Crystal	Symmetry	System	Functional	Result
wurtzite GaN	P63mc	Ru on Ga's site, charge 0, spin 1/2, about Cs symmetry, nucleus: Ru with 4 N at 2.00 to 2.04 Å, part of the defect and with the most spin	r2SCAN on HSE06 geometries	atomic spin population (Voronoi partitioning) 0.663 electrons
HfZrO$_4$	Pc	hafnium-site gallium complexed with hafnium-site tungsten, polar orthorhombic phase, Hf and Zr in alternate (001) planes, charge -2, spin 3/2, about C1 symmetry, nucleus: Zr with 7 O at 2.04 to 2.25 Å, 3.43 Å from the atom with the most spin	HSE06	atomic spin population (Voronoi partitioning) 0.008 electrons; l = 0 projected spin population in the atom's PAW sphere 0.003 electrons; d contribution to the site's PAW-sphere spin magnetisation 0.005 electrons